Simulation summary

| Formula | Symmetry | System | Theory | Remark | net spin magnetisation per cell [Bohr magnetons] | Largest atomic spin magnetic moment [Bohr magnetons] |
|---|---|---|---|---|---|---|
| wolframite-type NiMoO4 | P2/c | Fe substituting for Ni, 1 in 4 | r2SCAN+rVV10 | not the ground state | 10 | 3.716 |
| cubic Fr₂NaAsBr₆ | Fm3̄m | neutral francium monovacancy (V(Fr)), 40-atom cell | optPBE-vdW | doubtful: the moment doesn't fit the electron count, so bands are partly filled on this k-mesh | 0.887 | 0.026 |
| trigonal Ga₃AlP₄ | P3m1 | neutral antisite gallium on the phosphorus sublattice (Ga(P)) (site 3 of 8), 48-atom cell | PBEsol | doubtful | 0.108 | 0.012 |
| tetragonal Ba₃SiO₅ (tribarium silicate) | I4/mcm | copper at the silicon position (Cu(Si)), 1 in 4 | PBEsol | - | 3 | 0.883 |
| scheelite-type yttrium orthovanadate | I4₁/a | phosphorus at the oxygen position (P(O)), 1 in 16 | r2SCAN-L | - | 1 | 0.327 |
| monoclinic Cs₂Au₂SnS₄ | C2/c | bismuth at the tin position (Bi(Sn)), 1 in 4 | LDA | doubtful: the moment doesn't fit the electron count, so bands are partly filled on this k-mesh | 0.887 | 0.101 |
| rhombohedral LaSb₅O₁₂ | R3̄m | lead at the antimony position (Pb(Sb)) (6-fold site), 1 in 10 | r2SCAN+rVV10 | - | 1 | 0.078 |
| monoclinic Ga₂Al₂B₃P₇ | Cm | neutral antisite phosphorus on the boron sublattice (P(B)) (site 3 of 3), 42-atom cell | HSE06 | - | 0.000 | 0.000 |